Computed values

* Br2 Cl1 F6 K3 (C2/m, no. 12): LDA (remark: doubtful: it includes the strain energy of another functional's geometry) energy of mixing from KClF2 and KBrF2 in the C2/m structure 1.629 meV/atom